DFT results

orthorhombic Be1 Hg1 Se5 Zn3 (space group C222), C2 ordered phase, 40% dissimilar pairs by HSE12 (remark: doubtful: a label or description may not fit the structure that was computed) => computed energy gap 2.33 eV
monoclinic ordered KPt2Se0.5S2.5 (space group Cm), with the lattice vectors of Rb2Pt4SeS5 by DFT-HSE06 => computed energy gap 2.14 eV
CuAlF6 (space group P-3), -1.6% biaxial strain in the (0001) plane by DFT-PBEsol (remark: doubtful) => largest local spin magnetic moment μ_spin 0.957 μB, ΔE vs. the undeformed cell 1.773 meV/atom, average in-plane stress (tensile positive) -0.947 GPa
hexagonal O2 S1 Sb1 Zr4 (space group P-6m2) by DFT-HSE06 => computed energy gap 0.00 eV
tetragonal Cd1 Cu1 Ga1 Ir1 (space group I-4m2) by DFT-r2SCAN => formation energy from the elements -0.04 eV per atom
cubic Hf1 O6 Pb2 Sr1 (space group F-43m) by DFT-r2SCAN => median of the energy distribution of optical transitions 6.986 eV
tetragonal As3 Mn1 Pt4 Y2 (space group P-4m2) by SevenNet-l3i5 (machine-learned potential) => volume 18.9 Å3/atom
orthorhombic Cd1 Pt1 Si1 (space group Pnma) by MACE-MPA-0 (machine-learned potential) (remark: doubtful: it relaxed to a cell whose proportions differ from the given one's by over 8%; without LO-TO splitting) => highest optical phonon frequency at Γ 291 cm⁻¹
trigonal Ba3 Nb2 O9 Ti1 (space group P-3m1) by GAM => DOS within ~0.4 eV of EF 0.275 states/eV per atom
monoclinic H2 I1 Li1 (space group P2_1/m), biaxially strained by +1.5% in the (001) plane, cell otherwise fixed by revPBE0 => computed energy gap 6.65 eV
tetragonal Ag1 Al1 Ga4 Se8 (space group P-42m), with the lattice vectors of AgIn4AlSe8 by DFT-PBEsol (remark: doubtful: the gap is so narrow that the bands may be inverted) => electron effective mass 0.11 mₑ
delafossite YCuO2 (space group R-3m), biaxial ε∥ = +2.4%, (10-10) plane by DFT (LDA) => computed energy gap 2.41 eV; vs experiment: unstrained YCuO2 (phase not stated): optical gap = 3.5 eV